DFT results

| crystal | case | method | remark | result |
|---|---|---|---|---|
| underdense amorphous InGaZnO$_4$ of density 4.75 g/cm³ | O atom (neighbours Ga at 1.81 Å (which has 3 O), Ga at 1.91 Å (4 O), In at 2.22 Å (5 O); 3.14 Å from the defect) at an O vacancy (charge +2; the missing O was bonded to 1 In and 1 Ga; nearest metals In at 2.4 Å, Ga at 2.5 Å, In at 3.0 Å, Ga at 3.3 Å and Zn at 3.3 Å) | r²SCAN with a full core hole | such values missed their lab check; a learned potential made the glass; includes a lasting rearrangement of the glass | shift of the onset of the O K-edge absorption (relative to the same atom without the defect) -0.41 eV; shift of the centroid of the O K-edge absorption (relative to the same atom without the defect) -0.10 eV |
| amorphous In-Ga-Zn oxide (In:Ga:Zn = 1:2:1) | O atom (of those within 4 Å) whose 1s level changes most at an O vacancy (charge +2) | LAK with a full core hole on r²SCAN geometries | such values missed their lab check; a learned potential made the glass; some sites aren't minima in HSE06; some sites include a lasting rearrangement of the glass | shift of the onset of the O K-edge absorption (relative to the same atom without the defect, mean over the 6 sites where it's bonded to 2 Ga and 1 Zn) -0.25 eV; shift of the onset of the O K-edge absorption (relative to the same atom without the defect, mean over the 3 sites where it's bonded to 2 Ga and 2 Zn) -0.24 eV; shift of the onset of the O K-edge absorption (relative to the same atom without the defect, mean over the 3 sites where it's bonded to 3 Ga) -0.10 eV; shift of the onset of the O K-edge absorption (relative to the same atom without the defect, mean over the 3 sites where it's bonded to 2 In and 1 Ga) -0.44 eV; shift of the onset of the O K-edge absorption (relative to the same atom without the defect, mean over the 3 sites where it's bonded to 1 In and 2 Ga) -0.22 eV; shift of the onset of the O K-edge absorption (relative to the same atom without the defect, mean over the 4 sites where it's bonded to 1 In, 2 Ga and 1 Zn) -0.15 eV |
| non-crystalline In–Ga–Zn oxide with [In]:[Ga]:[Zn] = 3:2:1 | O atom (neighbours Ga at 1.81 Å (which has 4 O), In at 2.14 Å (6 O), In at 2.21 Å (5 O); 3.12 Å from the defect) at an O vacancy (charge 0; the missing O was bonded to 1 In, 1 Ga and 2 Zn; nearest metals Ga at 1.7 Å, Zn at 2.0 Å, In at 2.4 Å, Zn at 2.5 Å and Ga at 3.2 Å) | LAK with a full core hole on r²SCAN geometries | such values missed their lab check; a learned potential made the glass | shift of the onset of the O K-edge absorption (relative to the same atom without the defect) -0.62 eV; shift of the centroid of the O K-edge absorption (relative to the same atom without the defect) 0.18 eV |
| amorphous In-Zn oxide (In:Zn = 1:2) | O atom (of a hydroxyl; neighbours Zn at 2.02 Å (which has 4 O), In at 2.16 Å (5 O), In at 2.34 Å (6 O); H at 1.010 Å; 1.01 Å from the defect) at interstitial H (charge +1; as a hydroxyl; nearest metals Zn at 2.4 Å, Zn at 2.6 Å, Zn at 2.6 Å, In at 2.7 Å and In at 2.8 Å) | r²SCAN with a full core hole | such values missed their lab check; a learned potential made the glass | shift of the onset of the O K-edge absorption (relative to the same atom without the defect) 1.51 eV; shift of the centroid of the O K-edge absorption (relative to the same atom without the defect) 1.08 eV |
| amorphous Ga-Zn oxide (Ga:Zn = 5:1) | O atom (neighbours Ga at 1.85 Å (which has 4 O), Ga at 1.88 Å (4 O), Ga at 1.93 Å (4 O); 2.43 Å from the defect) at an O vacancy (charge +2; the missing O was bonded to 3 Ga; nearest metals Ga at 2.0 Å, Ga at 2.1 Å, Ga at 2.7 Å, Ga at 2.7 Å and Zn at 3.2 Å) | r²SCAN with half a core hole | such values missed their lab check; a learned potential made the glass | shift of the onset of the O K-edge absorption (relative to the same atom without the defect) -0.18 eV; shift of the centroid of the O K-edge absorption (relative to the same atom without the defect) -0.14 eV |
| amorphous In-Ga oxide (In:Ga = 2:1) | O atom (neighbours Ga at 1.92 Å (which has 4 O), Ga at 1.93 Å (6 O), In at 2.23 Å (4 O), In at 2.62 Å (7 O); 2.34 Å from the defect) at an O vacancy (charge 0; the missing O was bonded to 2 In and 1 Ga; nearest metals In at 1.5 Å, In at 1.8 Å, Ga at 1.9 Å, Ga at 3.5 Å and In at 3.6 Å) | LAK with a full core hole on r²SCAN geometries | such values missed their lab check; a learned potential made the glass | shift of the onset of the O K-edge absorption (relative to the same atom without the defect) -0.19 eV; shift of the centroid of the O K-edge absorption (relative to the same atom without the defect) -0.33 eV |
| amorphous Ga-Zn oxide (Ga:Zn = 2:1) | O atom (of a hydroxyl; neighbours Ga at 1.90 Å (which has 4 O), Ga at 1.93 Å (4 O); H at 1.000 Å; 1.0 Å from the defect) at interstitial H (charge +1; as a hydroxyl; nearest metals Ga at 2.4 Å, Zn at 2.5 Å, Ga at 2.5 Å, Ga at 2.6 Å and Zn at 3.3 Å) | LAK with a full core hole on r²SCAN geometries | such values missed their lab check; a learned potential made the glass | shift of the onset of the O K-edge absorption (relative to the same atom without the defect) 2.35 eV; shift of the centroid of the O K-edge absorption (relative to the same atom without the defect) 1.38 eV |
| non-crystalline In–Ga–Zn oxide with [In]:[Ga]:[Zn] = 2:1:2 | O atom (neighbours Ga at 1.86 Å (which has 4 O), Zn at 2.00 Å (4 O), In at 2.19 Å (5 O), In at 2.57 Å (4 O); 2.23 Å from the defect) at an O vacancy (charge 0; the missing O was bonded to 2 In and 1 Ga; nearest metals In at 1.5 Å, In at 2.0 Å, Ga at 2.1 Å, Ga at 3.2 Å and Zn at 3.4 Å) | LAK with a full core hole on r²SCAN geometries | such values missed their lab check; a learned potential made the glass | shift of the onset of the O K-edge absorption (relative to the same atom without the defect) 0.09 eV; shift of the centroid of the O K-edge absorption (relative to the same atom without the defect) -0.21 eV |
| am-In$_2$O$_3$ | O atom (neighbours In at 2.15 Å (which has 5 O), In at 2.16 Å (5 O), In at 2.27 Å (4 O), In at 2.33 Å (6 O); 2.94 Å from the defect) at an O vacancy (charge 0; the missing O was bonded to 3 In; nearest metals In at 1.9 Å, In at 2.0 Å, In at 2.3 Å, In at 2.5 Å and In at 3.4 Å) | r²SCAN with half a core hole | such values missed their lab check; a learned potential made the glass; it may ionize in a larger cell; includes a lasting rearrangement of the glass | shift of the onset of the O K-edge absorption (relative to the same atom without the defect) 0.15 eV; shift of the centroid of the O K-edge absorption (relative to the same atom without the defect) -0.15 eV |
| amorphous InZnO_x (In/Zn = 1/3) | O atom (of a hydroxyl; neighbours Zn at 2.01 Å (which has 4 O), In at 2.10 Å (5 O), In at 2.54 Å (6 O); H at 0.997 Å; 1.0 Å from the defect) at interstitial H (charge +1; as a hydroxyl; nearest metals Zn at 2.3 Å, Zn at 2.5 Å, In at 2.8 Å, In at 2.8 Å and In at 3.0 Å) | LAK with a full core hole on r²SCAN geometries | such values missed their lab check; a learned potential made the glass; includes a lasting rearrangement of the glass | shift of the onset of the O K-edge absorption (relative to the same atom without the defect) 1.54 eV; shift of the centroid of the O K-edge absorption (relative to the same atom without the defect) 1.30 eV |
| non-crystalline In–Ga–Zn oxide with [In]:[Ga]:[Zn] = 4:1:1 | O atom (of a hydroxyl; neighbours In at 2.20 Å (which has 6 O), In at 2.21 Å (6 O), In at 2.38 Å (5 O); H at 0.967 Å; 0.97 Å from the defect) at interstitial H (charge +1; as a hydroxyl; nearest metals In at 2.6 Å, In at 2.7 Å, In at 2.7 Å, In at 3.0 Å and In at 3.1 Å) | LAK with a full core hole on r²SCAN geometries | such values missed their lab check; a learned potential made the glass | shift of the onset of the O K-edge absorption (relative to the same atom without the defect) 1.54 eV; shift of the centroid of the O K-edge absorption (relative to the same atom without the defect) 0.91 eV |
| amorphous Ga-Zn oxide (Ga:Zn = 1:1) | O atom (neighbours Ga at 1.85 Å (which has 4 O), Ga at 1.91 Å (4 O), Zn at 2.11 Å (4 O); 1.55 Å from the defect) at an O vacancy (charge +2; the missing O was bonded to 2 Ga and 2 Zn; nearest metals Ga at 1.8 Å, Ga at 2.0 Å, Zn at 2.1 Å, Zn at 2.6 Å and Zn at 3.4 Å) | r²SCAN with a full core hole | such values missed their lab check; a learned potential made the glass | shift of the onset of the O K-edge absorption (relative to the same atom without the defect) 0.25 eV; shift of the centroid of the O K-edge absorption (relative to the same atom without the defect) -0.34 eV |